Calculated properties

CHCHCCHCH adsorbed on the Ir (100) facet by r2SCAN+rVV10//rev-vdW-DF2 (remark: the same calculation in rev-vdW-DF2 missed its lab check) => formation energy with CH₄(g) and H₂(g) as reference states 3.28 eV
Ga₂O₃ in the amorphous phase, Ga atom (bonded to 4 O; 2.66 Å from the defect) at an O vacancy holding two H (charge 0; as two H on metals; the missing O was bonded to 3 Ga; nearest metals Ga at 1.9 Å, Ga at 2.2 Å, Ga at 2.6 Å, Ga at 2.7 Å and Ga at 2.9 Å) by r2SCAN meta-GGA (remark: such values missed their lab check; a learned potential made the glass) => ⁷¹Ga quadrupolar coupling constant C_Q -10.4 MHz, EFG tensor asymmetry 0.88
OH-terminated amorphous SiO₂ (4.1 OH nm⁻²), reaction (O)2AlCl* + H2O → (O)2Al(OH)* + HCl (co-reactant's ligand exchange; following O-H* + AlCl3 → O-AlCl2* + HCl and then O-H* + O-AlCl2* → (O)2AlCl* + HCl; the grafted Al is bonded to two O and one OH of the surface), periodic cell with a 1.45 nm² cross section by HSE06-D3(BJ)//r2SCAN+rVV10 with a CCSD(T) cluster correction (remark: not checked against measurements; one patch of a glass that a learned potential made) => energy of reaction ΔE_r (reactants and products both separated) 0.51 eV, reaction energy from isolated reactants to adsorbed products (before desorption) 0.25 eV, energy of desorption of the volatile reaction product 0.26 eV
Zn₂SnO₄ (P₄₁₂₂) containing 7.7×10²⁰ cm⁻³ substitutional F on O sites (1.56% site fraction), dopants neutral and periodically repeated, neighbours 3 Zn and 1 Sn, cell held at the undoped r2SCAN lattice, Wyckoff site symmetry 1, SOC off by LAK on r2SCAN geometries (remark: not checked against measurements; another form is close in energy, and other methods may prefer it) => impurity potential seen by electrons 1.11 eV from E_C at a crystal momentum transfer of 0.63 Å⁻¹ (rms matrix element × V_cell) 59 eV Å³
Mg and Si co-doped wurtzite AlN (16.7% and 16.7% of cation sites, respectively), (0001) film, ε_xx = ε_yy = -2%, single SQS cell (Al₃₂Mg₈Si₈N₄₈), lowest unconstrained switching pathway found, 48 f.u. switched by r2SCAN+rVV10 (remark: not checked against measurements) => energy barrier to polarisation reversal, ΔE_b 89.1 meV per formula unit
zinc-blende InP (F-43m), P on In's site next to a vacancy of In, charge 0, spin 1/2, about Cs symmetry, nucleus: In with 4 P at 2.55 to 2.57 Å, 2.55 Å from the atom with the most spin by HSE06 hybrid DFT (remark: a lower, rearranged state exists; the isotropic part lacks core polarization) => smallest-magnitude principal component of the indium-115 hyperfine interaction -98.7 MHz, principal ¹¹⁵In hyperfine coupling constant of intermediate magnitude -98.9 MHz, ¹¹⁵In HFC tensor principal value of greatest magnitude -104 MHz
the reactant complex of the gas-phase ligand exchange TiH2F2 + BH3 → TiH3F + BH2F, singlet by PBE0-D3(BJ)//ωB97X-D3(BJ) (remark: not checked against measurements) => ΔH_298 with respect to the isolated reactants -223.1 kJ/mol
polar o-phase (Pca21) Hf₀.₅Zr₀.₅O₂ (011) film with 12 layers of metal ions and vacuum on both sides, P ∥ c, alternating Hf/Zr planes, 3 H₂O(ads) per face and 1 H⁺ moved (P+ face → P− face) per 37 Å² by PBEsol on r2SCAN+rVV10 geometries (remark: not checked against measurements) => E_form from bulk monoclinic P21/c and free molecular H₂O at 0 K 6.5 meV per cation
amorphous Ta₂O₅ surface with an OH density of 4.7 nm⁻², reaction O-Ti(OiPr)3* + H2O → O-Ti(OH)(OiPr)2* + iPrOH (co-reactant's ligand exchange; following O-H* + Ti(OiPr)4 → O-Ti(OiPr)3* + iPrOH; the grafted Ti is bonded to two O and one OH of the surface), 1.27 nm² slab cell by r2SCAN+rVV10 (remark: one patch of a glass that a learned potential made) => zero-point vibrational energy (ZPVE) correction to the barrier height, measured from the adsorbed state -0.13 eV, ΔE_ZPE of the TS with respect to the separated reactants -0.01 eV, zero-point vibrational contribution to ΔE_ads in the pre-reaction state 0.12 eV, change in the reaction energy on including ZPE, for separated reactants going to separated products 0.07 eV
polar orthorhombic (Pca21) Hf0.5Zr0.5O2 with N on 3.12% of the anion sites and compensating vacancies on 1.56% of the O sites, (001) film at -2% biaxial strain, one quasi-random Hf16Zr16O61N2 cell by r2SCAN+rVV10 => effective coordination number of hafnium 6.7, average first-shell bond length of Hf 2.118 Å, effective coordination number of zirconium 6.7, average first-shell bond length of Zr 2.127 Å, effective coordination number of oxygen 3.4, average first-shell bond length of O 2.121 Å
clean aluminum (111) surface, ordered monolayer of the alcohol C8H18O (R-OH → RO* + ½ H2, R = octyl), 1-molecule cell, 4.84 molecules/nm² by r2SCAN+rVV10 on rev-vdW-DF2 geometries (remark: not checked against measurements) => bare-substrate work function 4.21 eV
near-interfacial V_O defect containing 2 added H atoms, a-HfO₂ on a-SiO₂, at a depth of 1.2 Å in amorphous HfO₂ from interface 1 by HSE06 hybrid DFT (remark: one site in one model; not checked against measurements) => total energy gain from adding 2 free H atoms, charge state 0 throughout 5.77 eV, total energy gain from adding 2 free H atoms, with the Fermi level at the bottom of the conduction band of amorphous HfO₂ 5.77 eV